{"compound": "LiRh₂Bi intermetallic", "space_group": "No. 225", "system": "start: r²SCAN", "method": "G0W0's levels and their symmetry (from r²SCAN, with HSE06's spin-orbit coupling)", "margin of the class by G0W0 [eV]": 1.44}